Simulation summary

HSE06+D3 predicts that C₆H₆BIO₂ (space group P1̄, #2) has a calculated bandgap of 4.46 eV.
r2SCAN meta-GGA gives SnPb₄Se₅ (space group R3̄m, #166) (under 3 GPa pressure) a calculated bandgap of 0.23 eV.